Computed values

* CoAu3 [Pm-3m]: PBEsol (remark: not the ground state) volumetric mass density 17.35 g/cm3, mean distance to the closest neighbouring atom 2.802 Å, a-axis lattice constant 3.962 Å, average distance from the Au site to its 12 nearest neighbors 2.802 Å